Calculated properties

Crystal, System, Method, Remark, ⁶⁷Zn quadrupole coupling constant (C_Q) [MHz]
melt-quenched amorphous InGaZnO₄ (quench rate 270 K/ps), "Zn atom (bonded to 4 O at 1.93 to 2.07 Å), undefected host, quenched structure no. 1", HSE06 on r2SCAN geometries, such values missed their lab check; a learned potential made the glass, 21.2